Hf2TiNb4C5 in P3m1 by r2SCAN meta-GGA → magnetization M 0.00 μB per atom
Ag2BaS2Se2Si in C2, no. 5 by r2SCAN meta-GGA → magnetization M 0.00 μB per atom
PbPt3Sn5 in Imm2, no. 44 by r2SCAN meta-GGA → magnetization M 0.00 μB per atom
Mn9Pd10Ge8 in R3m by r2SCAN meta-GGA → magnetization M 1.28 μB per atom
AlCrGe11Ru11 in P3, no. 143 by r2SCAN meta-GGA (remark: the magnetic order is undecided) → magnetization M 0.12 μB per atom
V5Mn4Fe2 in P4/mmm by r2SCAN meta-GGA → magnetization M 0.38 μB per atom
O48SeSn16Ti7 in Cmmm, no. 65 by HSE06 hybrid DFT → magnetization M 0.00 μB per atom
Mg8NiRh12CuAs12 in Pm-3m by r2SCAN meta-GGA → magnetization M 0.00 μB per atom
Ag7F4Pd in P2/m, no. 10 by r2SCAN meta-GGA → magnetization M 0.00 μB per atom
Cu2Li2SiTe4 in Pnma, no. 62 by r2SCAN meta-GGA → magnetization M 0.00 μB per atom
Sn9Sb6OSe2 in P31m by r2SCAN meta-GGA → magnetization M 0.00 μB per atom
Cs2Te6Zn5 in P-4m2, no. 115 by r2SCAN+rVV10 → magnetization M 0.00 μB per atom